A (10-10) slab of hexagonal cadmium(II) telluride (thickness t = 7.9 Å) was studied in LDA, where its ionization potential (IP) equals 5.49 eV. As measured, CdTe (F-43m) has an ionisation energy of 5.9 eV (sum of gap and electron affinity).
Within r²SCAN, a neutral Zn vacancy in Zn4TeSe3 in P-43m (32-atom cell) is found to have an average outward breathing displacement of the defect's nearest neighbours of -0.113 Å and a max. displacement of host atoms of 0.231 Å.
A (11-20) slab of Y2GaInN4 in R-3m, #166 (thickness t = 8.4 Å) was studied in r²SCAN, where its ionization potential (IP) equals 3.87 eV.
Within PBE+D3(BJ), the point defect N_{C} in Pb2CSe2 in I-4m2, #119 (1 in every 5 substituted) is found to have a lattice parameter along the a axis of 3.931 Å, a lattice parameter c of 16.60 Å, a mean distance between the dopant and its 4 nearest neighbours of 2.365 Å and a change in average atomic volume of -0.069 %.
The point defect v_{N}^0 (next to 1 Al and 3 Ga) in GaAl3N3P in P3m1, #156 (32-atom simulation cell, with respect to the elemental phases) was studied in r²SCAN (remark: doubtful: it includes the strain energy of another functional's geometry), where its formation energy equals 3.41 eV.
N substituting for O (next to 1 Hf, 1 Ti and 1 V) in Hf2TiVO8 in Cm (6.25% N) was studied in PBEsol, where its lattice parameter along the a axis equals 12.63 Å, its length of lattice vector b equals 3.875 Å, its lattice parameter c equals 6.613 Å, its mean distance between the dopant and its 3 nearest neighbours equals 1.937 Å and its change in average atomic volume equals 0.311 %.
Al8P4SbAs3 in R3m, #160 was studied in PBEsol, where its effective mass of electrons equals 0.27 m0.
A two-dimensional structure of InGa2AlS6 in Cm, #8 (1L) was studied in PBE+D3(BJ) (remark: doubtful), where its electron affinity χ equals 5.15 eV.